DFT (r2SCAN) predicts that Ba4Zn5Bi (space group C2/m, no. 12) has a bulk modulus of 27 GPa. DFT (PBEsol) gives VPtO4 (space group I41md) (remark: not the ground state) a bulk modulus of 254 GPa. rVV10 gives Pb3Cl3I2Br (space group R3, no. 146) a bulk modulus of 18 GPa. DFT (PBEsol) predicts that Ag2CuIn (space group Pmmm, no. 47) has a bulk modulus of 112 GPa. DFT (r2SCAN) gives LaY2AlN (space group P4/mmm, no. 123) a bulk modulus of 84 GPa. DFT (PBEsol) gives Li2CuVS3Se (space group Cm, no. 8) a bulk modulus of 18 GPa. PET-OMat-S (machine-learned potential) gives NaAlBiH (space group P63mc) a bulk modulus of 20 GPa. PET-MAD-S 1.6 (machine-learned potential) gives YZrIn4 (space group F-43m, no. 216) a bulk modulus of 71 GPa. MACE-MPA-0 (machine-learned potential) gives YPdGe2 (space group R-3m, no. 166) a bulk modulus of 106 GPa. DFT (PBEsol) predicts that LaLuCu2O4 (space group P-3m1, no. 164) has a bulk modulus of 119 GPa. HISS predicts that La4SnSe3 (space group I4/mmm, no. 139) has a bulk modulus of 67 GPa. PET-MAD-S 1.6 (machine-learned potential) predicts that Ti2VB2 (space group P4/mbm, no. 127) has a bulk modulus of 174 GPa. MACE-MPA-0 (machine-learned potential) predicts that CdHg2ZnTe4 (space group Pmm2) has a bulk modulus of 36 GPa. DFT (PBEsol) predicts that Ti2NbAl9 (space group Fmmm, no. 69) has a bulk modulus of 119 GPa. DFT (PBEsol) gives Cs4Zn2SnSi (space group Amm2) a bulk modulus of 14 GPa. hybrid DFT (HSE06) gives Zr2AgZn (space group P4/mmm) a bulk modulus of 105 GPa. EAM (force field) gives Cu10AgAu (space group C2/m) a bulk modulus of 107 GPa. DFT (PBEsol) gives LiCu2Ge (space group Fm-3m, no. 225) a bulk modulus of 104 GPa. DFT (PBEsol) predicts that Ta2W2Ir (space group I4/mmm, no. 139) has a bulk modulus of 286 GPa. hybrid DFT (HSE06) predicts that Ni2SnGe3 (space group Pn-3m, no. 224) has a bulk modulus of 115 GPa. DFT (PBEsol) predicts that In2Al2AsSb3 (space group R3m, no. 160) has a bulk modulus of 50 GPa. DFT (PBEsol) predicts that NiZnTe (space group P4/nmm, no. 129) has a bulk modulus of 93 GPa. DFT (PBEsol) gives ScZr3Sn2 (space group P-4m2, no. 115) a bulk modulus of 101 GPa. SevenNet-0 (machine-learned potential) gives Pb2SnF8 (space group C2/m, no. 12) a bulk modulus of 39 GPa. hybrid DFT (HSE06) gives CoAl2 (space group Cmcm, no. 63) a bulk modulus of 154 GPa. Measurements on InSb (F-43m) find a bulk modulus of 47 GPa (zincblende). DFT (PBEsol) predicts that zinc-blende InSb (space group F-43m) has a bulk modulus of 43 GPa. MACE-MPA-0 (machine-learned potential) predicts that CsLaMo2O8 (space group P-3m1, no. 164) has a bulk modulus of 22 GPa. PET-MAD-S 1.6 (machine-learned potential) gives Zr3HfN2 (space group Amm2, no. 38) a bulk modulus of 162 GPa. DFT-LDA gives Ga2B2As3Sb (space group R3m, no. 160) a bulk modulus of 91 GPa. In the lab, GaAs (F-43m) shows a bulk modulus of 75.5 GPa. AFQMC predicts that zinc-blende gallium(III) arsenide has a bulk modulus of 86 GPa. DFT (PBEsol) predicts that Zr5NbC2N4 (space group Amm2) has a bulk modulus of 216 GPa. rVV10 predicts that NbSnS2Se2 (space group P-3m1, no. 164) has a bulk modulus of 41 GPa.